HISS run on (110) Ga₂GeSe surface (space group I-42d, no. 122), 4.0 Å slab finished: E_vac − E_VBM = 5.72 eV
SCAN+rVV10 run on (001) orthorhombic calcium metagermanate perovskite surface, 10.5 Å slab finished: E_vac − E_VBM = 6.46 eV
GGA-PBEsol run on ScAsTe (space group P4/nmm), Ge substituting for As, 1 in 8 finished: N(E) within ~0.4 eV of EF = 0.328 states/eV per atom
LDA run on (010) TaNbCo₂ surface (space group P2₁/m, no. 11), 7.8 Å slab finished: N(E) within ~0.2 eV of EF = 1.008 states/eV per atom